amorphous HfO2 surface bearing 6.7 OH groups per nm², reaction MoOCl4 → MoOCl3* + Cl*, cell footprint 1.19 nm² / optB88-vdW//r2SCAN+rVV10 (remark: r2SCAN+rVV10 missed its lab check on barriers; a lower path may exist; a proton moves first, over the path's highest saddle; includes a rearrangement of the surface; one patch of a glass that a learned potential made; other bonds change too) / reaction barrier from the adsorbed state: 0.39 eV
clean copper (111) surface, reaction Ru(tmm)(CO)3 → Ru(tmm)(CO)2* + CO* (Ru(tmm)(CO)3 = tricarbonyl(trimethylenemethane)ruthenium) at a full inhibitor layer of thiophene (bound by thiophene → C4H3S* + ½ H2; 4.7 per nm²), less one molecule per cell,, cell footprint 1.48 nm² / optB88-vdW//r2SCAN+rVV10 (remark: not checked against measurements; the inhibitors move aside, over an unknown barrier) / E(adsorbed products) − E(separated reactants): -0.09 eV
pristine (100) surface of TiN, reaction RuCpEt(CO)2 → Ru(C5H5)(CO)2* + Et* (RuCpEt(CO)2 = dicarbonyl(cyclopentadienyl)(ethyl)ruthenium), cell footprint 1.16 nm² / r2SCAN+rVV10 (remark: this method missed its lab check on barriers; a structure isn't fully relaxed) / reaction barrier from the adsorbed state: 1.43 eV / transition-state energy relative to the separated reactants: -0.33 eV
SiOCH model surface of methylated a-SiO2 (2.8 Si-CH3/nm², 1.4 OH/nm²), reaction O-H* + Ru(tmm)(CO)3 → O-Ru(CO)3(tmm·H)* (Ru(tmm)(CO)3 = tricarbonyl(trimethylenemethane)ruthenium) at a full inhibitor layer of (tert-butyl)(dimethylamino)dimethylsilane (bound by SiMe2(tBu)(NMe2) + H* → SiC6H15* + C2H7N; 0.7 per nm²), cell footprint 1.45 nm² / r2SCAN+rVV10 (remark: one patch of a glass that a learned potential made; the slab may have a lower form) / transition-state H–C distance (reacting atoms): 1.51 angstrom / transition-state Ru–O distance (reacting atoms): 2.21 angstrom / transition-state O–H distance (reacting atoms): 1.13 angstrom / transition-state Ru–C distance (reacting atoms): 3.34 angstrom
bare W(110), reaction ZrCp(NMe2)3 → C11H22N3Zr* + H* (by C-H scission; ZrCp(NMe2)3 = (cyclopentadienyl)tris(dimethylamido)zirconium) at a full inhibitor layer of butanethiol (bound by BuSH → C4H9S* + ½ H2; 6.1 per nm²), 1.48 nm² cell, gas at 10 Pa / transition-state theory on optB88-vdW//r2SCAN+rVV10 (remark: not checked against measurements; from a constrained structure, not a true saddle; with estimated vibrations) / Arrhenius activation energy of the surface reaction starting from the adsorbed state at 250 °C: 6.88 eV / log10 of the first-order rate constant for reaction of the adsorbed species, in s⁻¹, at 250 °C: -58.3 / lg of the reactive collision probability at the surface at 250 °C: -71.8